DFT-PBEsol run on Y₃Ir₂Cu (P4/mmm) (remark: doubtful) finished: mean density of states in a window of roughly ±0.2 eV centred on E_F = 0.554 states/eV per atom
WC run on BaSrZnAl (R3m) finished: mean density of states in a window of roughly ±0.2 eV centred on E_F = 1.125 states/eV per atom, average electron speed at the Fermi level = 2.323 10⁵ m/s
DFT-r2SCAN run on AlZrZn2 (P4/mmm) finished: mean density of states in a window of roughly ±0.2 eV centred on E_F = 0.440 states/eV per atom, average electron speed at the Fermi level = 6.215 10⁵ m/s, directionally averaged bare plasma frequency = 6.156 eV, in-plane Drude plasma frequency = 7.089 eV, Drude ħω_p (c-axis component) = 3.630 eV, (ρλ)_avg over directions = 10.54 10⁻¹⁶ Ω m²
DFT-HSE06 run on AuZn₃ (Pm3̄m), at the lattice parameters of AuNi₃ finished: mean density of states in a window of roughly ±0.2 eV centred on E_F = 0.164 states/eV per atom, average electron speed at the Fermi level = 16.52 10⁵ m/s
DFT-PBEsol run on full-Heusler MnCo₂Si, +1% (001) biaxial strain, out-of-plane dimension fixed finished: mean density of states in a window of roughly ±0.2 eV centred on E_F = 0.311 states/eV per atom, average electron speed at the Fermi level = 5.008 10⁵ m/s, spin polarisation in the vicinity of the Fermi level = 99.04 %, largest local magnetic moment (spin contribution) = 2.937 μB, energy difference ΔE with respect to the unstrained lattice = 3.506 meV atom⁻¹, average in-plane stress (tensile positive) = 5.106 GPa [lab value: unstrained MnCo2Si (Heusler, Fm-3m): ordered moment 3.57 μB (for Mn)]
DFT-HSE06 run on LaNi₂P₂ (I4/mmm), at 7.5 GPa finished: mean density of states in a window of roughly ±0.2 eV centred on E_F = 0.263 states/eV per atom
r²SCAN+SOC run on TiIn3 (I4/mmm) finished: mean density of states in a window of roughly ±0.2 eV centred on E_F = 0.485 states/eV per atom
r²SCAN+rVV10 run on La₂NiN₂ (I4/mmm) finished: mean density of states in a window of roughly ±0.2 eV centred on E_F = 0.227 states/eV per atom